Computed values

a-SiO2 slab with 4.1 surface OH per nm², bis(ethylcyclopentadienyl)ruthenium adsorbed on a full inhibitor layer of 1,2,4-triazole (bound by triazole + OH* → C2H2N3* + H2O; 3.4 per nm²), 1.45 nm² surface unit cell, gas-phase pressure of 10 Pa | transition-state theory on r²SCAN+rVV10 (remark: not checked against measurements; one patch of a glass that a learned potential made; the slab has a lower form; with estimated vibrations) | log10 of the equilibrium fractional coverage by the intact molecule, ignoring reactions (250 °C): -7.6